First-principles data

Ta6CuP2 (space group P-62m)
functional: PET-MAD-S 1.6 (machine-learned potential)
remark: without LO-TO splitting
highest Γ-point phonon frequency: 347 cm-1

Zr2CoNiBi2 (space group P-4m2)
functional: optB88-vdW
volume per atom: 20.3 Å³ per atom

SnGe5SeTe5 (space group Cm)
functional: GGA-PBEsol
remark: doubtful
directional harmonic mean hole mass ⟨1/m_h*⟩⁻¹: 0.133 m_0

Mg4Pt2GaSn (space group P-6m2), -0.5% uniaxial strain along [1-100]
functional: GGA-PBEsol
D(E) averaged from about 0.2 eV below to about 0.2 eV above E_F: 0.182 states/eV per atom
energy difference ΔE with respect to the unstrained lattice: 0.151 meV atom⁻¹
uniaxial normal stress (compression negative): -0.579 GPa

Ag5Cu3 (space group Amm2), +0.8% uniaxial strain along [010]
functional: r²SCAN
remark: doubtful
energy difference ΔE with respect to the unstrained lattice: 0.274 meV atom⁻¹

Mn7CuO8 (space group P4/mmm)
functional: GGA-PBEsol
remark: not the ground state
bulk modulus B: 107 GPa

C4H12Cl2CoN20 (space group P4nc), at 8 GPa
functional: r²SCAN
remark: doubtful
directional harmonic mean hole mass ⟨1/m_h*⟩⁻¹: 1.144 m_0

CuAl3 (space group Pm-3m)
functional: DFT-LDA
D(E) averaged from about 0.2 eV below to about 0.2 eV above E_F: 0.354 states/eV per atom
mean carrier speed at the Fermi energy: 12.50 10⁵ m/s

YNiIn5 (space group P4/mmm)
functional: PET-OMat-S (machine-learned potential)
remark: without LO-TO splitting
highest Γ-point phonon frequency: 174 cm-1

C4H12F4O2Se2Sn2 (space group P-1)
functional: HSE06+D3(BJ)
computed bandgap energy: 4.74 eV

NbW2Ge2Si4 (space group Fmm2), -0.75% uniaxial strain along [010]
functional: HSE12+SOC
computed bandgap energy: 0.00 eV

Mn2Rh3Ge (space group P-3m1)
functional: GGA-PBEsol
D(E) averaged from about 0.2 eV below to about 0.2 eV above E_F: 0.303 states/eV per atom
spin polarization P close to the Fermi level: 60.22 %
polycrystalline shear modulus in the Voigt-Reuss-Hill approximation: 96.28 GPa
Young's modulus (Voigt–Reuss–Hill average): 251.8 GPa
stiffness matrix element C11: 362.3 GPa
stiffness matrix element C12: 158.8 GPa

LaLiF4 (space group P4/mmm)
functional: PET-MAD-S 1.6 (machine-learned potential)
heat of formation: -3.92 eV/atom

Ti2PtNiSi2 (space group R3m)
functional: GGA-PBEsol
remark: doubtful: two programs disagree under PBEsol
conduction-band effective mass: 2.73 m_0

1T-tin diselenide (space group P-3m1)
functional: DFT-LDA
heat of formation: -0.35 eV/atom
experiment: formation enthalpy = -124.7 kJ/mol (298 K)

lutetium monotelluride (space group P-6m2)
functional: optB88-vdW
computed bandgap energy: 0.00 eV